First-principles data

3R-NbS$_{2}$ | GFN1-xTB (tight binding) (remark: doubtful: it relaxed to a cell whose proportions differ from the given one's by over 8%) | single-crystal elastic constant C44: -18.98 GPa